Computed values

## FeBi2(101) slab [I4/mcm], 8.7 Å thin film
HSE12 results
work function: 4.03 eV

## Hf10In3Sb3 [P-62m], Sn_{In} defect, 1-in-6 replacement
LDA results
remark: doubtful: it includes the strain energy of another functional's geometry
substitution energy: -0.60 eV